Computed values

Formula	System	Method	Result
an isolated pair of neutral As and Cd atoms	lowest electronic state found	scalar-relativistic r²SCAN	HOMO energy at 1.3 Å -5.70 eV; HOMO energy at 1.4 Å -5.53 eV; HOMO energy at 1.5 Å -5.38 eV; HOMO energy at 1.6 Å -5.24 eV; HOMO energy at 1.8 Å -4.97 eV; HOMO energy at 2 Å -4.72 eV
single gas-phase pair of neutral Li and Cu atoms	lowest-lying electronic state obtained	scalar-relativistic r²SCAN	HOMO energy at 0.7 Å -3.64 eV; HOMO energy at 0.8 Å -3.79 eV; HOMO energy at 0.9 Å -4.02 eV; HOMO energy at 1 Å -4.26 eV; HOMO energy at 1.1 Å -4.45 eV; HOMO energy at 1.2 Å -4.59 eV
an isolated pair of neutral Ar and Zr atoms	lowest electronic state found	scalar-relativistic r²SCAN	HOMO energy at 1.2 Å -3.83 eV; HOMO energy at 1.3 Å -3.37 eV; HOMO energy at 1.4 Å -3.05 eV; HOMO energy at 1.5 Å -2.91 eV; HOMO energy at 1.6 Å -3.02 eV; HOMO energy at 1.8 Å -3.13 eV
an isolated pair of neutral Cs and Bi atoms	lowest electronic state found	scalar-relativistic r²SCAN	HOMO energy at 2.6 Å -3.45 eV; HOMO energy at 2.8 Å -3.06 eV; HOMO energy at 3 Å -2.87 eV